Simulation summary

## KSe3Tl (Cmc2_1, no. 36), point defect Sn_{Tl}, substituted fraction x = 1/8
DFT (PBEsol) results
remark: doubtful
ΔE_sub: 0.19 eV

## O7V2Zr (Pa-3, no. 205), point defect H_{O} (next to 1 V), substituted fraction x = 1/28
HSE06 hybrid DFT results
lattice parameter a: 8.884 Å
mean dopant–nearest-neighbour distance: 1.678 Å
relative change in volume per atom: -0.167 %

## Ge2Ni2Pd4Si (Amm2, no. 38), point defect Au_{Pd} (site 1 of 3), substituted fraction x = 1/16
r2SCAN meta-GGA results
density of states within about 0.4 eV of the Fermi energy: 0.234 states/eV per atom

## Sc6ZnSb2 (P-62m)
MS-B86bl results
density of states within about 0.4 eV of the Fermi energy: 1.186 states/eV per atom

## Al3CuLa3Si2 (P31m, no. 157), point defect Ga_{Si}, substituted fraction x = 1/6
r2SCAN meta-GGA results
lattice parameter a: 7.249 Å
length of lattice vector c: 4.406 Å
average distance from the dopant site to its 9 nearest neighbors: 3.050 Å
relative change in volume per atom: 0.640 %

## AgCu4 (I4/mmm), (110) surface, 7.5 Å film
r2SCAN+D4 results
remark: doubtful
density of states within about 0.2 eV of the Fermi energy: 0.326 states/eV per atom

## Hg3S2Se (P3m1, no. 156), (11-20) surface plane, film 6.3 angstroms in thickness
r2SCAN meta-GGA results
VBM depth below vacuum: 5.67 eV

## NiPtRhW (I-4m2, no. 119)
DFT (PBEsol) results
remark: without LO-TO splitting
top zone-centre optical mode: 231 1/cm

## Ba4IrO6 (R-3c), Pt substituting for Ir, 1 in 4
DFT (PBEsol) results
ΔE_sub: 0.17 eV

## Rb2LiVS4 (Fddd), (010) surface, 16.3 Å film
HSE06 hybrid DFT results
surface energy σ: 0.21 J m⁻²

## As2CaCu2 (P4/nmm, no. 129), (1 0 0) surface plane, film 4.1 angstroms in thickness
WC results
density of states within about 0.2 eV of the Fermi energy: 0.495 states/eV per atom

## CNi6Zn2 (P4/mmm, no. 123), point defect N_{C}, substituted fraction x = 1/4
DFT (PBEsol) results
lattice parameter a: 3.692 Å
length of lattice vector c: 6.943 Å
average distance from the dopant site to its 6 nearest neighbors: 1.841 Å
relative change in volume per atom: 0.011 %

## CeMnSi (P4/nmm, no. 129)
HSE06 hybrid DFT results
density of states within about 0.4 eV of the Fermi energy: 0.751 states/eV per atom

## ClH2O2Yb (P2_1/m, no. 11), (0 1 0) surface plane, film 3.5 angstroms in thickness
HSE06 hybrid DFT results
remark: doubtful
electron affinity (EA): 6.97 eV

## CoGe (Pnma, no. 62), (0 0 1) surface plane, film 9.1 angstroms in thickness
optB86b-vdW results
remark: doubtful: it includes the strain energy of another functional's geometry
surface energy σ: 2.08 J m⁻²

## GePd5RuSi2 (Amm2, no. 38), neutral point defect V_{Pd} (site 1 of 3), calculated in a cell of 36 atoms
r2SCAN meta-GGA results
density of states within about 0.4 eV of the Fermi energy: 0.422 states/eV per atom